{"formula": "diamond (C)", "case": "substitutional Ag impurity (AgC), charge +1, spin 1, about C3v symmetry, nucleus: C with 3 C at 1.48 to 1.51 Å and 1 Ag at 1.89 Å, with the most spin, mean of 3 alike", "xc": "PBEsol on HSE06 geometries", "A_iso(¹³C) [MHz]": 14.4, "b(¹³C) (where A∥ = a + 2b) [MHz]": 20.8, "spin density integrated over the atom's Voronoi cell [electrons]": 0.337}